Computed values

Q: What does r²SCAN give for Ca3Cu2Ge4 in C2/m?
A: The formation energy from the elements is -0.53 eV/atom.

Q: What does r²SCAN give for Ni5In3 in Cmmm?
A: The formation energy from the elements is -0.06 eV/atom.

Q: What does r²SCAN give for LaAgOS in Pcca?
A: The formation energy from the elements is -2.23 eV/atom.

Q: What does r2SCAN+rVV10 give for LuBiCl6 in C2?
A: The formation energy from the elements is -1.91 eV/atom.

Task: estimate the r²SCAN result for Ga$_2$MgNiRh$_4$ in P4/mmm.
Answer: formation energy from the elements -0.58 eV/atom

Task: estimate the r²SCAN result for Ca6Mg23 in Fm-3m.
Answer: formation energy from the elements -0.07 eV/atom

Q: What does r²SCAN give for In$_3$La$_8$Rh in P6$_3$mc?
A: The formation energy from the elements is -0.55 eV/atom.

Q: What does r²SCAN give for H$_3$KO$_6$P$_2$ in P2$_1$/c?
A: The formation energy from the elements is -1.80 eV/atom.

Q: What does r2SCAN+U give for CsF$_5$Np in C2/c?
A: The formation energy from the elements is -3.68 eV/atom.

Q: What does r2SCAN+rVV10 give for Hg2Te2Cl in P-1?
A: The formation energy from the elements is -0.36 eV/atom.

Task: estimate the r²SCAN result for Fe$_7$Hf$_3$Mn$_2$ in R$\bar{3}$m.
Answer: formation energy from the elements -0.10 eV/atom

Q: What does r2SCAN+rVV10 give for CaPtCl6 in C2/c?
A: The formation energy from the elements is -1.48 eV/atom.